Simulation summary

crystal	symmetry	theory	remark	Pugh's ratio B/G	speed of sound (longitudinal) [km/s]	transverse speed of sound [km/s]	average sound velocity [km/s]	characteristic Debye temperature Θ [K]	κph,min [W/mK]
Pd8SnAs2	P-1	r2SCAN	metallic, and in good metals electrons carry most of the heat	3.91	4.44	1.94	2.19	259	0.73
Sr4Pt	Cmce	r2SCAN+rVV10	metallic, and in good metals electrons carry most of the heat	1.80	2.75	1.55	1.73	144	0.26
Ta3Nb4Pd	Pmmm	r2SCAN	metallic, and in good metals electrons carry most of the heat	3.50	4.70	2.14	2.41	276	0.74
SrYMnS4	P-1	r2SCAN	-	1.61	4.64	2.71	3.00	313	0.68
CsNb4Br11	Pmma	r2SCAN+rVV10	-	1.75	3.11	1.77	1.97	195	0.41
BaIrPtGa2	P4/nmm	r2SCAN	metallic, and in good metals electrons carry most of the heat	2.57	3.64	1.84	2.06	224	0.54
Sc4AgZn5	P4/mmm	r2SCAN	metallic, and in good metals electrons carry most of the heat	1.73	5.15	2.94	3.27	373	0.90
C13H6O4S5	Cm	r2SCAN+rVV10	-	2.18	3.38	1.80	2.02	256	0.71